Formula & Symmetry & System & Theory & Result \\
\hline
In$_{2}$TiZn & P4/mmm, tetragonal & substitutional Au on the Zn site, substitution level 1/8 & HSE & substitution energy -0.55 eV \\
Al$_{3}$Ga$_{2}$N$_{5}$ & C2/m, monoclinic & (001) surface plane, t$_{film}$ = 9.2 Å & GGA-PBEsol & surface energy 2.05 J/m2 \\
CN$_{2}$Nb$_{6}$ & - & film, in (10$\bar{1}$0) orientation,, film thickness ~9 Å, plane indexed on the ordered lattice, Ta replacing the outermost Nb atoms & HSE & density of states within about 0.2 eV of the Fermi level 0.489 states/eV per atom \\
SrH12O6Cl2 & P321 & Te substituting for Cl, 1 in 4 & GGA-PBEsol & net spin moment of the cell 1 μB; largest spin moment on one atom 0.359 μB \\